DFT results

Calculations on a free-standing (211) slab of antipolar orthorhombic (Pbca) Hf0.5Zr0.5O2 with 5 cation layers (indexed on a 10.0 × 5.2 × 5.1 Å cell, Hf and Zr in alternate planes, at +3% biaxial strain, bare) with one-shot HSE06 on r2SCAN+rVV10 orbitals and geometries (remark: not checked against measurements; it may have no barrier to the lower form; only metastable; the k-mesh can miss a band edge) yield an electron affinity Eea of the termination with the higher vacuum energy, using the bulk conduction band edge of 2.15 eV and a depth of the bulk conduction band minimum below vacuum on the lower-vacuum-level side of 2.07 eV.
With r2SCAN+rVV10, we obtain for a freestanding ZrO2 membrane with (011) faces and 8 cation layers, derived from the polar oIII polymorph (Pca2_1) (polar axis c, with 3 HCl taken up on each face per 38 Å² cell) (remark: not checked against measurements; it may have no barrier to the lower form; sensitive to the arrangement of H; only metastable; the k-mesh can miss a band edge) an Eea (negatively polarised face) of 4.60 eV.
Calculations on a free-standing (112) slab of tetragonal (P42/nmc) HfO2 with 7 cation layers (indexed on a 3.6 × 3.6 × 5.2 Å cell, bare) with HSE06 on r2SCAN+rVV10 geometries (remark: not checked against measurements; the k-mesh can miss a band edge) yield an electron affinity from the bulk CBM, averaged over both surfaces of 1.67 eV.
With one-shot HSE06 on r2SCAN+rVV10 orbitals and geometries, we obtain for anatase TiO2 (101) (bulk I41/amd, free-standing slab, 6 cation layers) (2×1 cell, bare, doped with 1 Be for Ti and 1 O vacancy per 39 Å² cell, dopants in the outermost cation layer) (remark: not checked against measurements; one-shot gaps come out too wide in this compound; the k-mesh can miss a band edge) an EEA at the dopant-side face of 4.37 eV, an electron affinity of the far surface of 4.24 eV and a calculated bandgap energy (counting any surface states) of 3.95 eV.
Calculations on anatase TiO2 (101) (bulk I41/amd, free-standing slab, 6 cation layers) (2×1 cell, bare, doped with 1 Ca for Ti and 1 O vacancy per 39 Å² cell, dopants in the outermost cation layer) with one-shot HSE06 on r2SCAN+rVV10 orbitals and geometries (remark: not checked against measurements; one-shot gaps come out too wide in this compound; the k-mesh can miss a band edge) yield an EEA at the dopant-side face of 2.73 eV, an electron affinity of the far surface of 4.23 eV and a calculated bandgap energy (counting any surface states) of 4.12 eV.
With r2SCAN+rVV10, we obtain for a free-standing HfO2 slab (parent phase: monoclinic P21/c, orientation: (-111), cation layers: 6) (bare, doped with 1 Ca for Hf and 1 O vacancy per 44 Å² cell, dopants in the second cation layer) (remark: not checked against measurements; includes a move of the O vacancy to the surface; the k-mesh can miss a band edge) an EEA at the dopant-side face of 2.07 eV.
Calculations on a free-standing rock-salt (Fm-3m) GaN(100) slab with 8 cation layers (2×2 cell, with 3 H2O taken up on each face per 36 Å² cell) with r2SCAN+rVV10 (remark: not checked against measurements; it may have no barrier to the lower form; sensitive to the arrangement of H; only metastable; the k-mesh can miss a band edge) yield an electron affinity from the bulk CBM, averaged over both surfaces of 3.70 eV.